We ran r2SCAN+rVV10 on a random solid solution of CdSnxSi1−xAs2 (x = 0.1) (space group I-42d, No. 122) and found that its mixing energy is 3.7 meV/atom, its interaction parameter is 0.165 eV per shared site, its density is 5.16 g/cm³ and its volume above Vegard's law is 0.0 %. When a random solid solution of MgTixGe1−xO3 (x = 0.125) (space group R-3, No. 148) is calculated with r2SCAN, the mixing energy is 6.1 meV/atom, the interaction parameter is 0.280 eV per shared site, the density is 4.82 g/cm³ and the volume above Vegard's law is 0.0 %. When a random alloy of Zr5Ge1.5Pt1.5 (space group P63/mcm) is calculated with r2SCAN, the mixing energy is 43.6 meV/atom, the interaction parameter is 0.465 eV per shared site, the net spin moment is 0.00 μB/atom, the density is 8.91 g/cm³ and the volume above Vegard's law is 0.4 %. We ran r2SCAN on a random solid solution of SrCuTexS1−xF (x = 0.233) (space group P4/nmm, No. 129) and found that its mixing energy is 12.2 meV/atom, its interaction parameter is 0.274 eV per shared site, its density is 5.22 g/cm³ and its volume above Vegard's law is 1.2 %. When a random alloy of W0.5Rh0.5O2 (space group P42/mnm) is calculated with r2SCAN+U, the mixing energy is -113.8 meV/atom, the interaction parameter is -1.365 eV per shared site, the net spin moment is 0.20 μB/atom, the density is 8.82 g/cm³ and the volume above Vegard's law is -0.2 %. When a random solid solution of GexCd1−xTe (x = 0.756) (space group R3m, No. 160) is calculated with r2SCAN+rVV10, the mixing energy is 6.5 meV/atom, the interaction parameter is 0.070 eV per shared site, the density is 6.39 g/cm³ and the volume above Vegard's law is 0.1 %. We ran r2SCAN+rVV10 on a random solid solution of BxMn1−xN (x = 0.933) (space group P63/mmc, No. 194) (remark: The cell didn't keep the structure that is given, since its atoms moved up to 1.2 Å from their sites and it was strained by 9%, so its values are those of a distorted form) and found that its mixing energy is 102.2 meV/atom, its interaction parameter is 3.284 eV per shared site, its net spin moment is 0.00 μB/atom, its density is 2.47 g/cm³ and its volume above Vegard's law is 4.3 %. We ran r2SCAN+rVV10 on a random solid solution of AlxV1−xSb (x = 0.633) (space group F-43m, No. 216) and found that its mixing energy is 11.8 meV/atom, its interaction parameter is 0.102 eV per shared site, its net spin moment is 0.37 μB/atom, its density is 4.43 g/cm³ and its volume above Vegard's law is 0.8 %. When a random solid solution of Zn(InxAl1−x)2Te4 (x = 0.25) (space group I-4, No. 82) is calculated with r2SCAN+rVV10, the mixing energy is 2.3 meV/atom, the interaction parameter is 0.043 eV per shared site, the density is 5.13 g/cm³ and the volume above Vegard's law is 0.0 %. When a random solid solution of Sr3V1.5Ti0.5O7 (space group I4/mmm, No. 139) is calculated with r2SCAN+U, the mixing energy is -7.5 meV/atom, the interaction parameter is -0.240 eV per shared site, the density is 5.19 g/cm³ and the volume above Vegard's law is 0.0 %. We ran r2SCAN on a random solid solution of Y5Ge2.25In0.75 (space group P63/mcm, No. 193) and found that its mixing energy is 8.6 meV/atom, its interaction parameter is 0.123 eV per shared site, its density is 5.49 g/cm³ and its volume above Vegard's law is 0.2 %. When a random solid solution of HfxV1−xN (x = 0.75) (space group Fm-3m, No. 225) is calculated with r2SCAN, the mixing energy is -29.8 meV/atom, the interaction parameter is -0.318 eV per shared site, the density is 11.94 g/cm³ and the volume above Vegard's law is 2.7 %. When a random solid solution of Fe1−xCrx (x = 0.75) (space group Im-3m, No. 229) is calculated with r2SCAN (remark: One of its two starts of the spins gave no result, and may have been far lower, so its energies are only upper limits), the mixing energy is 217.7 meV/atom, the interaction parameter is 1.161 eV per shared site, the density is 6.94 g/cm³ and the volume above Vegard's law is 0.0 %. We ran r2SCAN+rVV10 on a random solid solution of MoxMn1−xTe2 (x = 0.85) (space group P63/mmc, No. 194) and found that its mixing energy is 46.1 meV/atom, its interaction parameter is 1.085 eV per shared site, its density is 7.38 g/cm³ and its volume above Vegard's law is -0.5 %. We ran r2SCAN+U on a random solid solution of LaVxTi1−xO3 (x = 0.625) (space group P21/c, No. 14) and found that its mixing energy is -11.8 meV/atom, its interaction parameter is -0.252 eV per shared site, its density is 6.37 g/cm³ and its volume above Vegard's law is 0.2 %. We ran r2SCAN+rVV10 on a random alloy of AgInSe0.75S1.25 (space group I-42d) and found that its mixing energy is 2.2 meV/atom, its interaction parameter is 0.019 eV per shared site, its density is 5.26 g/cm³ and its volume above Vegard's law is -0.3 %.